First-principles data

compound  space group  system  functional  remark  result
cubic gold (Au)  Fm-3m, no. 225  vacancy-mediated calcium diffusion, Au-site substitutional–vacancy pair, vacancy also on the Au site  RPBE on r2SCAN geometries  not checked against measurements  3D migration barrier 0.39 eV; energy of the highest solute–vacancy exchange transition state above the lowest-energy solute–vacancy pair 0.27 eV; vacancy–solute binding energy, positive for attraction 0.08 eV
BN  F-43m  Ag migration by the interstitial mechanism, path: the lowest for long-range travel, charge +1  r2SCAN meta-GGA  not checked against measurements  Em 1.72 eV; migration volume ΔVm = ∂Em/∂P 2.3 Å3; minimum ∂Em/∂ε_biax over orientations, (001) plane, tensile strain positive -116 meV/%; strain derivative of the migration barrier for biaxial strain in the (001) plane (tensile positive), maximum over orientations -60 meV/%; minimum strain derivative of the migration barrier over orientations, uniaxial stress along [110] (tensile strain positive) -325 meV/%; highest change in migration barrier per unit tensile strain over all orientations, uniaxial stress along [110] 265 meV/%
diffusion of the interstitial B in bulk CsCl-type NiAl  -  -  RPBE  not checked against measurements  migration energy barrier 0.17 eV
orthorhombic titanium disilicide (TiSi2)  Cmcm, no. 63  osmium hopping between interstitial positions, axes a < c < b  optB86b-vdW on r2SCAN geometries  not checked against measurements  migration energy along [100] 3.24 eV; upper bound on Em for in-plane migration in (010) 3.39 eV; Em (3D), upper bound 4.50 eV; formation energy of the highest transition state for Os migration, referenced to bulk Os 4.93 eV
cubic platinum dialuminide (PtAl2)  Fm-3m, no. 225  vacancy-mediated palladium diffusion, Al-site substitutional–vacancy pair, vacancy also on the Al site  PBEsol on r2SCAN geometries  not checked against measurements; activation energies built on it missed their lab check  3D migration barrier 1.50 eV; energy of the highest solute–vacancy exchange transition state above the lowest-energy solute–vacancy pair 1.50 eV
diffusion of the interstitial C along the coincidence interface of Al3Sc(111) with Ru(0001)  -  3:13 coincidence cell, rotation angle 16.1°, Ru strained by 2.7% and 2.7%  r2SCAN meta-GGA  this method missed its lab check; an idealized interface  migration energy along [10-1] 1.55 eV; migration energy along [-12-1] 1.55 eV; lowest-direction migration energy relative to bulk -0.42 eV; migration barrier in the easiest direction minus the bulk's, plus the segregation energy -0.95 eV
wurtzite ZnO  P63mc  Fe migration by the interstitial mechanism, path: the lowest for long-range travel within one plane, charge +2  HSE06 hybrid DFT  not checked against measurements  Em 0.46 eV
orthorhombic nickel monosilicide (NiSi)  Pnma, no. 62  Ni_i center  r2SCAN meta-GGA  this method missed its lab check on diffusion in compounds; the path runs obliquely to this direction  migration barrier along the a axis 2.09 eV; sum of defect formation energy and migration barrier along a, stoichiometric crystal at 300 °C 3.43 eV
3C-silicon carbide  F-43m, no. 216  manganese hopping between interstitial positions, path: the lowest for long-range travel, charge +1  r2SCAN meta-GGA  a change of spin could lower the barrier; not checked against measurements  Em 2.42 eV; migration volume ΔVm = ∂Em/∂P 7.7 Å3; minimum ∂Em/∂ε_biax over orientations, (001) plane, tensile strain positive -161 meV/%; strain derivative of the migration barrier for biaxial strain in the (001) plane (tensile positive), maximum over orientations -127 meV/%; minimum strain derivative of the migration barrier over orientations, uniaxial stress along [110] (tensile strain positive) -202 meV/%; highest change in migration barrier per unit tensile strain over all orientations, uniaxial stress along [110] 31 meV/%
hexagonal molybdenum monocarbide (MoC)  P-6m2, no. 187  beryllium hopping between interstitial positions  r2SCAN meta-GGA  not checked against measurements  migration barrier within the (001) plane 4.66 eV; Em (3D), upper bound 6.03 eV; formation energy of the highest transition state for Be migration, referenced to bulk Be 5.06 eV
tetragonal iridium dioxide (IrO2)  P42/mnm, no. 136  cobalt hopping between interstitial positions  HSE06 on r2SCAN geometries  not checked against measurements; a hybrid on so coarse a k-mesh is unreliable in a metal  migration energy along [001] -0.05 eV
hexagonal niobium diboride (NbB2)  P6/mmm, no. 191  vacancy-mediated hafnium diffusion, Nb-site substitutional–vacancy pair, vacancy also on the Nb site  PBEsol on r2SCAN geometries  not checked against measurements; activation energies built on it missed their lab check  migration barrier within the (001) plane 6.48 eV; Em (3D), upper bound 9.63 eV; energy of the highest solute–vacancy exchange transition state above the lowest-energy solute–vacancy pair 6.48 eV
diffusion of the interstitial C along the coincidence interface of Si-terminated CoSi2(111) with Si-terminated 3C-SiC(111)  -  matched at 9:13 surface cells, rotated by 13.9°, SiC strained by 1.5% and 1.5%  r2SCAN meta-GGA  this method missed its lab check; an idealized interface  migration energy along [-101] 3.10 eV; migration energy along [1-21] 3.10 eV
diffusion of the pair of substitutional Ti and a vacancy on Rh sites along the Σ5 (310)[001] symmetric tilt grain boundary in CsCl-type RhAl  -  -  r2SCAN meta-GGA  not checked against measurements; a path might leave an antisite behind; may depend on the cell's width  migration energy along [1-30] 4.61 eV
zincblende gallium(III) phosphide  -  zinc hopping between interstitial positions, path: the lowest for long-range travel, charge 0  DFT (PBEsol)  not checked against measurements  Em 1.00 eV
hexagonal hafnium diboride (HfB2)  P6/mmm, no. 191  vacancy-mediated silver diffusion, Hf-site substitutional–vacancy pair, vacancy also on the Hf site  optB86b-vdW on r2SCAN geometries  not checked against measurements; activation energies built on it missed their lab check  migration barrier within the (001) plane 5.01 eV; Em (3D), upper bound 8.94 eV; energy of the highest solute–vacancy exchange transition state above the lowest-energy solute–vacancy pair 0.64 eV